With HSE06 hybrid DFT, we obtain for Co$_3$Ga$_2$ [P4/mmm] (remark: doubtful: the cells may be in different spin or electronic states, so their differences needn't come from the stated change) a magnetic moment per atom of 0.75 μB/atom.